MS0 gives Cl substituting for O in Zr3O in R-3c (1 in 8) (remark: doubtful: it includes the strain energy of another functional's geometry) a ΔE$_{sub}$ of 4.94 eV.
r2SCAN+D3(BJ) gives a neutral Al vacancy (next to 3 As and 1 P) in Al2PAs in Pca21 (32-atom cell, from the pure elements) (remark: doubtful: it includes the strain energy of another functional's geometry) a formation energy E$_{f}$ of 3.67 eV.
PBEsol predicts that the (110) face of GaPdRhZn in P4mm (6.4 Å thin film) has a DOS within ~0.2 eV of E$_{F}$ of 0.372 states/eV per atom.
r²SCAN gives the neutral Vac$_\text{Mg}$ defect (site 5 of 5) in AgInMg$_{14}$ in P4/mmm (32-atom cell, chemical potentials of the pure elements) a formation energy E$_{f}$ of 0.86 eV.
r2SCAN+rVV10 predicts that the neutral Vac$_\text{Co}$ defect (next to 8 Co, 2 Ta and 2 Ti) in Co$_{12}$NbTaTi$_{2}$ in P4/mmm (cell size N$_{atoms}$ = 32) has a DOS within ~0.4 eV of E$_{F}$ of 0.700 states/eV per atom, a spin polarization ratio near the Fermi energy of -82.73 %, a total magnetization of the cell of 17.08 Bohr magnetons and a largest on-site spin moment of 1.457 Bohr magnetons.
PET-MAD-S 1.6 (machine-learned potential) predicts that Mg3Y3Hg3TlIn2 in Imm2 has a transverse wave speed c$_{T}$ in a polycrystalline solid of 1.327 km/s and a Debye temperature from elastic constants of 155.5 K.
HSE12s gives Pd$_{5}$ScTe in P4/mmm a DOS within ~0.4 eV of E$_{F}$ of 0.237 states/eV per atom.
r²SCAN predicts that the (10-10) surface of Mg3IrCu2 in P-3m1 (11.4 Å film) has an electron work function of 3.79 eV.
HISS predicts that AuNi$_{3}$O in Pm-3m has a DOS within ~0.4 eV of E$_{F}$ of 0.379 states/eV per atom.
PBEsol+DMFT gives antiperovskite CCo$_{3}$Sn a largest local d moment surviving at long times in the paramagnet of 0.279 Bohr magnetons and a largest equal-time local magnetic moment of any d shell of 1.416 Bohr magnetons.
PBEsol predicts that K substituting for Ba (8-fold site) in Ba3Mn2S6 in Fmmm (1 in 9) has a DOS within ~0.4 eV of E$_{F}$ of 0.356 states/eV per atom, a spin polarization ratio near the Fermi energy of 67.87 %, a total magnetization of the cell of 23.62 Bohr magnetons and a largest on-site spin moment of 3.368 Bohr magnetons.
vdW-DF2 predicts that the Ge$_\text{Ga}$ defect in AsGaInSb in Pmn2$_{1}$ (1 out of 8) has a ΔE$_{sub}$ of 0.82 eV.